{"formula": "anatase HfO₂", "case": "+1% uniaxial deformation along [001]", "xc": "DFT-r2SCAN", "strain-induced change in total energy [meV per atom]": 0.599, "longitudinal stress in uniaxial tension (+) or compression (−) [GPa]": 1.531}
{"formula": "AgTaO₃", "sg": "#12", "case": "+0.8% isotropic strain within the (010) plane", "xc": "DFT-r2SCAN", "strain-induced change in total energy [meV per atom]": 1.070, "⟨σ∥⟩ (tension positive) [GPa]": 1.487}
{"formula": "MgZnO2", "sg": "Pmmn", "case": "+1.5% biaxial strain in the (100) plane", "xc": "DFT-r2SCAN", "strain-induced change in total energy [meV per atom]": 4.650, "⟨σ∥⟩ (tension positive) [GPa]": 5.232}
{"formula": "BaHfV2O8", "sg": "P-3m1", "case": "+2% biaxial strain in the (10-10) plane", "xc": "BEEF-vdW", "strain-induced change in total energy [meV per atom]": 3.376, "⟨σ∥⟩ (tension positive) [GPa]": 1.670}
{"formula": "NbRh₂Hg", "sg": "#139", "case": "-1% isotropic strain within the (001) plane", "xc": "SevenNet-l3i5 (machine-learned potential)", "strain-induced change in total energy [meV per atom]": 0.529, "⟨σ∥⟩ (tension positive) [GPa]": -0.569}
{"formula": "Rb₂KInBr₄", "sg": "#10", "case": "+1% uniaxial deformation along [001]", "xc": "DFT-PBEsol", "strain-induced change in total energy [meV per atom]": 0.151, "longitudinal stress in uniaxial tension (+) or compression (−) [GPa]": 0.131}
{"formula": "RaS₂", "sg": "#15", "case": "+1.6% isotropic strain within the (001) plane", "xc": "DFT-PBEsol", "strain-induced change in total energy [meV per atom]": 2.118, "⟨σ∥⟩ (tension positive) [GPa]": 0.691}
{"formula": "CdZnS₂", "sg": "#115", "case": "+1.6% uniaxial deformation along [001]", "xc": "Stillinger-Weber (force field)", "strain-induced change in total energy [meV per atom]": 1.328, "longitudinal stress in uniaxial tension (+) or compression (−) [GPa]": 1.198}
{"formula": "hexagonal-diamond Ge", "case": "-1% uniaxial deformation along [1-100]", "xc": "vdW-DF3-opt2", "strain-induced change in total energy [meV per atom]": 0.861, "longitudinal stress in uniaxial tension (+) or compression (−) [GPa]": -1.212}
{"formula": "TaNb₃As₂P₂", "sg": "#8", "case": "-3.6% biaxial (001) strain at constant perpendicular cell length", "xc": "DFT-PBEsol", "strain-induced change in total energy [meV per atom]": 61.34, "⟨σ∥⟩ (tension positive) [GPa]": -18.20}
{"formula": "BeZnS₂", "sg": "#115", "case": "-1.5% uniaxial deformation along [001]", "xc": "DFT-r2SCAN", "strain-induced change in total energy [meV per atom]": 1.108, "longitudinal stress in uniaxial tension (+) or compression (−) [GPa]": -1.357}
{"formula": "Sc2S2Te", "sg": "Immm", "case": "+3% biaxial strain in the (100) plane", "xc": "PET-OMAD-S (machine-learned potential)", "strain-induced change in total energy [meV per atom]": 14.60, "⟨σ∥⟩ (tension positive) [GPa]": 3.053}